compound	system	theory	bond length from Ce to F [Å]
[CeF6]²⁻ in aqueous solution	singlet with an octahedral ligand arrangement	B3LYP-D4/C-PCM with no outer waters	2.181